| Compound | Symmetry | System | Method | Remark | Result |
|---|---|---|---|---|---|
| LaIrAs2 | R-3m | - | r2SCAN+SOC | doubtful: it includes the strain energy of another functional's geometry | formation enthalpy -1.05 eV/atom |
| rhombohedral GdTlS2 | R-3m | neutral vacant sulfur site (Va_S), 28-atom cell, from the pure elements | DFT (PBEsol) | - | defect formation energy 3.81 eV |